Calculated properties

| Formula | Space group | System | Method | Remark | Result | experiment |
|---|---|---|---|---|---|---|
| RuCp2 adsorbed on GaAs(110), with one OH on each top Ga and one H on each top As | - | coverage 0.74 per nm², intact | r²SCAN+rVV10 | the surface is metastable, as it has a lower form | minimum nonbonded Ru(ads)···H(surf) distance 2.61 Å; largest change in ruthenium-carbon bond length on adsorption 0.020 Å | - |
| bare Ru(0001) | - | surface Ru atom (bonded to 9 Ru, and to 2 C of the adsorbate; level with the adsorbate-free surface's top heavy atom) beside intact adsorbed HfCp2Me2, coverage 0.99 per nm² | r²SCAN on r²SCAN+rVV10 geometries | partly dissociated, with a bond stretched by over 18% | ground-state QTAIM charge of Ru 0.09 e; Bader charge of Ru with the core hole (hole charge included) -0.20 e | - |
| Rh(acac)(CO)₂(ads) → Rh(CH₃C(O)CHC(CH₂)O)(CO)₂(ads) + H(ads) on Rh(111) at a preadsorbed Al coverage of 11.4 nm⁻² | - | 1.57 nm² cell, acac: acetylacetonate | optB88-vdW//rev-vdW-DF2 | the same calculation in rev-vdW-DF2 missed its lab check on clean surfaces' barriers; the surface itself rearranges; a bond is so stretched that an adsorbate may be little more than its pieces; it may split as it lands; the layer has a lower arrangement that the search missed; the search may have missed a lower arrangement of the layer; further bonds break past the saddle | ETS − EIS, with the adsorbed reactant as initial state 1.30 eV | - |
| interfacial B in the Cu(111)/N-TaN(0001) coincidence interface (N-terminated TaN, WC structure type) | - | one solute atom per 0.66 nm², matched at 4:3 surface cells, rotated by 30°, TaN strained by -0.6% and -0.6% | DFT (r2SCAN) | not checked against measurements; an idealized interface, with no sites tried inside the TaN | energy change on moving the solute from an interstitial site in bulk Cu to the most stable segregation site -1.67 eV | - |
| adsorbed CH₃ on CoAl(110) (mixed Al/Co termination, Al precoverage 14.3 nm⁻²) | - | 0.91 nm² cell | rev-vdW-DF2 | - | q_ads (Bader) -0.71 e; work-function difference between the surface with and without the adsorbate 0.26 eV; top harmonic vibrational frequency of the adsorbed species 3014 cm-1 | - |
| pristine Co(0001) | - | C atom (bonded to 2 H and 2 C; one of 2 alike) of intact adsorbed butanal, coverage 1.19 per nm² | r²SCAN ΔSCF on r²SCAN+rVV10 geometries | not checked against measurements; the hole is probably overscreened in this small cell; a charge-transfer final state, so the main line may lie higher | core-level C 1s binding-energy shift (relative to C bonded to 2 H and 2 C in gaseous butanal, a mean over 2 such atoms, after adding the adsorbate-free surface's work function) -1.11 eV; final-state (screening) part of the C 1s shift (relative to C bonded to 2 H and 2 C in gaseous butanal, a mean over 2 such atoms, after adding the adsorbate-free surface's work function) -1.83 eV | - |
| amorphous gallium-zinc oxide (1:2 Ga:Zn) | - | O atom (bonded to 2 Ga and 1 Zn at 1.84 to 1.98 Å), defect-free, quenched sample 7 | HSE06 on r²SCAN geometries | such values missed their lab check; a learned potential made the glass | ¹⁷O quadrupole coupling C_Q (eQV_zz/h) 4.92 MHz | - |
| amorphous 5:1:6 indium-gallium-zinc oxide | - | O atom (bonded to 2 In and 2 Zn; 1.91 Å from the defect) at interstitial H (charge -1; as a hydroxyl; nearest metals Zn at 2.4 Å, In at 2.4 Å, Zn at 2.4 Å, In at 2.5 Å and Zn at 2.9 Å) | DFT (r2SCAN) | such values missed their lab check; a learned potential made the glass; the structure isn't a minimum in HSE06; it may ionize in a larger cell; metals trap two of the electrons, and in HSE06 such forms are almost never as stable as charge +1 | ¹⁷O quadrupole coupling C_Q (eQV_zz/h) 4.10 MHz; quadrupole asymmetry parameter η 0.07 | - |
| Si(110):H (1 H per top Si) | - | etch step (*Si)(*SiH)Si(OH)2 + H2O(g) → (*SiH)Si(OH)3 + *SiH (H2O breaking the Si-Si back bond; once the site has reacted with 1 H2O), 1.25 nm² cell | transition-state theory on HSE06-D3(BJ)//r²SCAN+rVV10 with a ωB97M-V cluster correction | r2SCAN+rVV10 missed its lab check on barriers | log₁₀[r(1 Torr, 25 °C)/s⁻¹] for reaction from the gas phase (r per free site) -9.7; log₁₀[r(1 Torr, 250 °C)/s⁻¹] for reaction from the gas phase (r per free site) -4.3; log₁₀[r(1 Torr, 600 °C)/s⁻¹] for reaction from the gas phase (r per free site) -1.3; log10 of the rate constant in s⁻¹ for reaction from the adsorbed state at 25 °C -6.1; log10 of the rate constant in s⁻¹ for reaction from the adsorbed state at 250 °C 2.0; log10 of the rate constant in s⁻¹ for reaction from the adsorbed state at 600 °C 6.4 | - |
| α-cristobalite SiO2(101) with 4.9 single silanols per nm² | - | reaction O-H* + BCl3 → O-BCl2* + HCl (first ligand exchange), 1.63 nm² cell | transition-state theory on HSE06-D3(BJ)//r²SCAN+rVV10 | r2SCAN+rVV10 missed its lab check on barriers; a lower path may exist; other bonds change too | log10 of the rate constant in s⁻¹ from the adsorbed state at 300 °C 8.9; log10 of the rate constant in s⁻¹ from the adsorbed state at 400 °C 9.4 | - |
| β-Si₃N₄(101̄0) (4.5 NH₂/nm², 4.5 NH/nm²) after uptake of 6.0 HCl/nm² | - | removal of one surface atom as NH3(g), 1.32 nm² cell | rev-vdW-DF2//r²SCAN+rVV10 | not checked against measurements; an upper bound | minimum removal energy over the sites sampled, any ligands coming from the surface 1.11 eV | - |
| clean (101̄0) surface of GaN | - | surface Ga atom (bonded to 3 N, and to Cl of the adsorbate; 0.1 Å below the adsorbate-free surface's top heavy atom) beside intact adsorbed SiMe3Cl, coverage 1.01 per nm² | r²SCAN ΔSCF on r²SCAN+rVV10 geometries | its lab check passed, but had no case like this; its calibration, in a metal, may not carry over; at best metastable, as a reacted form is lower | Ga 2p3/2 core-level binding energy (CLBE, from the surface's pre-adsorption vacuum level, aligned to one measured peak) 1122.14 eV | - |
| pristine CoSi₂(111) terminated by a complete Si–Co–Si triple layer | - | Cl atom (bonded to Sn; one of 2 alike) of intact adsorbed SnCl4, coverage 0.91 per nm² | PBEsol ΔSCF on r²SCAN+rVV10 geometries | not checked against measurements; partly dissociated, with a bond stretched by over 18%; at best metastable, as a reacted form is lower | Cl 2p3/2 BE shift (after adding the work function of the surface without adsorbates, reference: Cl attached to Sn in SnCl₄ vapor) -3.02 eV | - |
| W(NtBu)2(NMe2)2 adsorbed on bare Ti(0001) | - | coverage 0.64 per nm², intact | r²SCAN+rVV10 | partly dissociated, with a bond stretched by over 18%; the slab's magnetism is unchecked; the slab's magnetism is probably much exaggerated; at best metastable, as a reacted form is lower in r2SCAN+rVV10 | E_def(surface) 1.25 eV; deformation energy of the adsorbate 9.21 eV; interaction energy between the distorted adsorbate and distorted surface -15.16 eV; nonlocal correlation contribution to the adsorption energy (dispersion) -1.54 eV | - |
| Ti substituting for Al at the coincidence interface of Al3Sc(111) with Ti-terminated TiN(111) | - | one solute atom per 0.87 nm², matched at 1:4 surface cells, rotated by 0°, TiN strained by -3.4% and -3.4% | DFT-PBEsol | the same calculation in r2SCAN missed its lab check; an idealized interface, with no sites tried inside the TiN; the conductor would break within itself first | Rice-Wang change in work of separation per solute atom, solute on the Al₃Sc fracture surface (negative if embrittling) 0.01 eV | - |
| ordered Hf₀.₅Zr₀.₅O₂ | Pc | Sc–Si defect pair (Sc_Hf–Si_Hf), polar orthorhombic phase, Hf and Zr in alternate (001) planes, charge 0, spin 1/2, about C1 symmetry, nucleus: Zr with 7 O at 2.04 to 2.34 Å, 3.53 Å from the atom with the most spin | hybrid DFT (HSE06) | a lower, rearranged state exists; the isotropic part is numerically unsure by about 3 MHz; the isotropic part lacks core polarization | ⁹¹Zr isotropic hyperfine coupling constant 3.31 MHz | - |
| Sc in place of one Si atom 4.4 Å below the Si-terminated tetragonal WSi2(112) surface | - | - | rev-vdW-DF2 | this method missed its lab check on pure metals | formation energy of substitutional Sc on the Si site (referenced to the elemental solids) 0.92 eV | - |
| an extra O atom in amorphous Zr41Si11N48 | - | in one cell, at the most stable site, with nearby atoms Si 1.71, Zr 2.16, Zr 2.17 Å away | DFT (r2SCAN) | a most stable site has a host atom moved to another place, and a lower one may have been missed; a learned potential made the glass | vibration frequency of the softest of the three oxygen modes in a static host 389 cm-1; O vibrational frequency (host atoms fixed, middle of three modes) 436 cm-1; highest of the three O vibrational frequencies with host atoms fixed 629 cm-1 | - |
| heavily tin-doped GaSb (F-43m, 1.1×10²¹ dopant atoms/cm³ on 6.25% of the gallium sites) | - | periodic array of neutral dopants, at the undoped r2SCAN+rVV10 lattice, no spin-orbit coupling | LAK on r²SCAN geometries | the same calculation in HSE06 missed its lab check | shift of the absorption onset to higher energy on filling the rigid bands of the undoped host with as many electrons 0.619 eV; electron effective mass from the plasma frequency (undoped host, rigid bands, same n) 0.212 mₑ; unscreened plasma energy Ep for an equal density of conduction electrons in the frozen band structure of the undoped crystal 2.68 eV | - |
| reaction of the F⁻ anion with Si(GeH₃)(OH)₂–GeH₃ (model compound for SiGe) that cleaves the Si–Ge linkage in water | - | 1 further explicit water, etchant at 1 mol/L, associative path | B3LYP-D4/C-PCM | this method missed its lab check; with so few waters the barrier may be far off; ωB97M-V's barriers for Ge and SiGe are far above those from measured etch rates | Gibbs free energy rise ΔG (25 °C, between the two barrier-defining points of ωB97M-V) 34.3 kJ mol⁻¹ | - |
| monoclinic zirconium(IV) oxide | - | Ta–H defect pair (Ta_Zr–Hᵢ), in its lowest form at each charge | DD-r²SCAN | not checked against measurements | (0/-1) acceptor level above the valence band 5.33 eV; ∂(ε(0/-1) − E_VBM)/∂P 26 meV/GPa; pressure coefficient of the energy separation from the (0/-1) level up to the CBM -24 meV/GPa | - |
| monolayer of Ga₂S₂Se adopting the α-In₂Se₃ structure, layer sequence Se–Ga–S–Ga–S from top to bottom | - | the polar form is the one with its fourfold metal below, in a form with sixfold metals and the middle anion centred (AbCaB), on its own relaxed lattice | DFT-PBEsol | not checked against measurements | energy relative to the polar form 370.39 meV per 5-atom cell | - |
| bare (110) surface of RuAl | - | ordered monolayer of the alkyne C14H26 (R-C≡CH → RCC* + ½ H2, R = dodecyl), 5.32 molecules per nm², 2 per cell | optB88-vdW on rev-vdW-DF2 geometries | not checked against measurements; r2SCAN+rVV10's magnetism here may be an artefact | energy change per molecule on reaction of the gas with the uncoated surface (negative if energy is released) -3.19 eV | - |
| cubic yttrium sesquioxide | Ia3̄ | Sb at the Y position (Sb_Y), charge -3, spin 1/2, on the Y site with 6 O at a mean 2.28 Å, about C2 symmetry, nucleus: O with 3 Y at 2.12 to 2.19 Å, 3.32 Å from the atom with the most spin, mean of 2 alike | r²SCAN on HSE06 geometries | this charge is never the stable one | integrated spin magnetization in the atom's Voronoi volume 0.009 electrons | - |
| amorphous Ga-Zn oxide (Ga:Zn = 1:5) | - | O atom (bonded to 1 Ga and 3 Zn; 3.03 Å from the defect) at an O vacancy (charge +2; the missing O was bonded to 1 Ga and 2 Zn; nearest metals Zn at 2.0 Å, Zn at 2.7 Å, Ga at 2.7 Å, Zn at 2.8 Å and Zn at 3.0 Å) | LAK on r²SCAN geometries | such values missed their lab check; a learned potential made the glass; includes a lasting rearrangement of the glass | ¹⁷O quadrupole coupling C_Q (eQV_zz/h) 2.63 MHz | - |
| an O vacancy near the interface of Al2O3 on cation-terminated In0.5Ga0.5As(001) | - | 2.0 Å into the amorphous Al2O3 from interface 1, the upper cation-terminated (001) face of In0.5Ga0.5As against Al2O3, total charge 0, reaction: the O vacancy + H2 → 2 H on its cations | DFT (r2SCAN) | one path at one site in one model; not checked against measurements | EIS relative to neutral site + H₂(g) 0.00 eV; ETS relative to neutral site + H₂(g) 0.66 eV; ΔEFS vs. neutral site + H₂(g) -1.13 eV | - |
| TiN(111), with a full layer of NH in the places of the next N | - | W atom (in F5W; bonded to 5 F, and to N of the surface) of the adsorbed product of the step N-H* + WF6 → N-WF5* + HF, coverage 1.08 per nm² | r²SCAN ΔSCF on r²SCAN+rVV10 geometries | not checked against measurements; an idealized termination; the product may have lower forms; less sure for a transition metal in a compound | work-function-corrected W 4f7/2 binding energy shift vs. W with 6 bonded F neighbours in WF₆ vapour (Φ of the adsorbate-free surface added) -8.95 eV; tungsten 4f7/2 chemical shift (initial-state part, relative to tungsten bonded to 6 F in WF₆ vapour, after adding the work function of the surface without adsorbates) -4.27 eV; final-state (FS) term of the W 4f7/2 CLS (ref. W bound to 6 F in WF₆ gas, adsorbate-free surface WF added) -4.68 eV | - |
| Nb4N3 | I4/mmm, no. 139 | Ag-on-N substitution, energetically preferred site among the inequivalent ones | optB86b-vdW on r²SCAN geometries | not checked against measurements | solution energy of Ag relative to bulk Ag and N₂ 8.52 eV | - |
| AlN(0001) with 0.75 ML OH and 0.25 ML H₂O on the top-layer Al sites | - | etch step *Al + *OH + HCl(g) → *Al-Cl + H2O(g) (HCl turning OH into H2O), 1.00 nm² cell | r²SCAN+rVV10 | other bonds change too; the polar slab has an unscreened field; the surface is metastable, as it has a lower form | ΔZPE of reaction (isolated reactants to isolated products) 0.04 eV | - |
| polar Pca2₁ phase of ZrO₂ with 6.25 cat.% In and compensating vacancies on 1.56% of O sites | - | (111) film at +2% biaxial strain, one quasi-random Zr30In2O63 cell, uniform polarization reversal through the tetragonal structure | DFT (LDA) | the same calculation in r2SCAN+rVV10 missed its lab check; probably an upper bound; real films switch at far lower fields | Ec,int from the path's maximum slope, forward direction 6.7 MV/cm; Ec,int from the path's maximum slope, backward direction 6.6 MV/cm | - |
| a single Si adatom on diamond(111), with one H on each top C atom | - | - | transition-state theory on r²SCAN+rVV10 | this method missed its lab check on barriers; the prefactor is assumed, and may be tenfold off; only a scale, as the barrier is under 3 kT | hop frequency per pathway in the easiest direction at 100 °C 3.9e+11 s⁻¹; hop frequency per pathway in the easiest direction at 250 °C 1.3e+12 s⁻¹; hop frequency per pathway in the easiest direction at 400 °C 2.7e+12 s⁻¹ | - |
| sphalerite (zinc monosulfide) | - | Au at the Zn position (Au_Zn), in its lowest form at each charge | DFT (r2SCAN) | not checked against measurements | (0/-1) acceptor level above the valence band 0.71 eV; ∂(ε(0/-1) − E_VBM)/∂P -1 meV/GPa; pressure coefficient of the energy separation from the (0/-1) level up to the CBM 60 meV/GPa | ZnS (phase not stated): defect level above the valence band = 1200 meV, or 1.2 eV (for Au, acceptor) |